DFT results

[rVV10] ordered GaSe0.25S0.75 (C2/m): direction-averaged hole mass mh (harmonic mean) = 0.264 m0, VRH shear modulus G = 18.90 GPa, VRH-averaged elastic modulus E = 47.80 GPa, ν_VRH = 0.265
[MACE-MPA-0 (machine-learned potential)] CaAg5F8 (I-4), Cu substituting for Ag (4-fold site), 1 in 10 (remark: doubtful): substitution energy = -0.80 eV
[BEEF-vdW] Co5Ga3Sn2 (P21/m), neutral Sn self-interstitial, 40-atom cell, from the pure elements (remark: doubtful: it includes the strain energy of another functional's geometry): formation energy = 2.29 eV
[PBEsol] Bi2Pd (Fm-3m), (110) surface, 11.9 Å film: E_vac − EF = 4.21 eV
[LDA+SOC] Hf4Ni3P8 (P-4m2): density of states N(E) averaged over approximately EF ± 0.4 eV = 0.408 states/eV per atom
[PET-MAD-S 1.6 (machine-learned potential)] SrLu2F8 (C2/m): formation energy = -4.39 eV per atom
[PET-MAD-S 1.6 (machine-learned potential)] ordered In0.25Ga0.75As0.25Sb0.75 (Cm), (010) surface, 13.8 Å film: surface energy per unit area = 0.34 J m-2
[HISS] Ca2Ni (Cmcm), (001) surface, 9.9 Å film: calculated band gap = 0.00 eV
[PBEsol] Cs2InBiI6 (R-3), Sn substituting for Bi, 1 in 4 (remark: doubtful): substitution energy = -0.36 eV
[PET-OMat-S (machine-learned potential)] TaTi5 (P6/mmm): formation energy = 0.03 eV per atom
[HSE06] Sc3Zr2Co2 (C2/m), (001) surface, 7.4 Å film: calculated band gap = 0.00 eV
[LDA] LaCoBN (P4/nmm), (100) surface, 16.6 Å film: density of states N(E) averaged over approximately EF ± 0.2 eV = 0.287 states/eV per atom
[PBEsol] Mn4Co3CuZn8 (Fmmm): calculated band gap = 0.00 eV
[r2SCAN] RaSr2F6 (I4/mmm), (100) surface, 4.2 Å film: surface energy per unit area = 0.49 J m-2
[LDA] Y2AlFeI2 (Cm): magnetic moment per atom = 0.09 μB/atom
[HSE06+D3(BJ)] ordered Al0.75Ga0.25GeSe (Pm): calculated band gap = 1.33 eV
[TASK] Cr2CoGaO6 (R3), Ni at the Co position, 25% Ni: total magnetization of the cell = 36.95 Bohr magnetons, largest local spin magnetic moment μ_spin = 3.162 Bohr magnetons
[MVS] YbPdCu4 (F-43m): density of states N(E) averaged over approximately EF ± 0.4 eV = 0.274 states/eV per atom
[HSE06] Ag2ZnSiO4 (Pc), As substituting for Si, 1 in 4: calculated largest spacing between adjacent energy levels near the Fermi level = 1.851 eV, calculated HOMO-LUMO energy gap ΔEHL = 0.000 eV
[SevenNet-0 (machine-learned potential)] Ca2LaIr (Pnma), (010) surface, 9.6 Å film: surface energy per unit area = 0.23 J m-2
[GFN1-xTB (tight binding)] TaSi3C4 (Amm2), Nb at the Ta position, 1 in 4: density of states N(E) averaged over approximately EF ± 0.4 eV = 0.422 states/eV per atom
[BLYP] Ta4W5 (P-3m1): density of states N(E) averaged over approximately EF ± 0.2 eV = 0.563 states/eV per atom
[r2SCAN] Cu2CdSnTe4 (I-42m), Bi substituting for Cd, 1 in 4: a-axis lattice constant = 6.301 Å, average of the 4 shortest interatomic distances from the doping site = 3.041 Å
[r2SCAN+SOC] Cu2Sn (P4/nmm), As at the Sn position, 1 in 8 (remark: doubtful: it includes the strain energy of another functional's geometry): substitution energy = 0.13 eV
[rMS-RPBEl] FeMoO4 (F-43m), As at the O position, 1 in 16: density of states N(E) averaged over approximately EF ± 0.4 eV = 0.293 states/eV per atom, spin polarization P close to the Fermi level = -93.70 %, total magnetization of the cell = 17 Bohr magnetons, largest local spin magnetic moment μ_spin = 3.656 Bohr magnetons
[HSE12+SOC] YSi2 (P6/mmm), Sb at the Y position, 1 in 8: density of states N(E) averaged over approximately EF ± 0.4 eV = 0.436 states/eV per atom
[HSE06] Sr2Ag2Ge, (010)-cut slab, about 12 Å thick (on the ordered crystal's own axes), with Au for the outermost Ag: calculated band gap = 0.00 eV
[SevenNet-l3i5 (machine-learned potential)] V6Cr4MoIn (Immm): VRH shear modulus G = 52.76 GPa, VRH-averaged elastic modulus E = 145.9 GPa, frequency of the highest optical mode at Γ in the computed cell = 303.4 1/cm, mixing enthalpy with respect to Immm V6Cr5In and Immm V6Mo5In = 5.490 meV per atom, ν_VRH = 0.382, vL (polycrystal) = 6.165 km/s
[PBEsol] Fe2PdNi9 (P4/mmm), Au at the Ni position (site 3 of 4), 1 in 36: a-axis lattice constant = 3.547 Å, lattice parameter c = 10.55 Å, average of the 12 shortest interatomic distances from the doping site = 2.554 Å, relative change in volume per atom = 1.372 %
[PBEsol] BaIr4In6 (I-42m), (100) surface, 10.5 Å film: E_vac − EF = 4.12 eV
[r2SCAN-L] Hf3Ni4Si4 (Immm), neutral Hf-site vacancy (12-fold site), 33-atom cell, from the pure elements (remark: doubtful: it includes the strain energy of another functional's geometry): formation energy = 3.78 eV
[r2SCAN+rVV10] Mg3VRh4 (R-3m), Fe at the Rh position (next to 7 Mg, 6 Rh and 1 V), 1 in 16: substitution energy = 2.42 eV